Calculated properties

Formula, Space group, Functional, Excess enthalpy over a mechanical mixture of R3m BiSbTe₃ and R3m BiSbSe₃ [meV atom⁻¹]
Bi₂Sb₂SeTe₅, "Pm, #6", PBE+D3(BJ), 5.277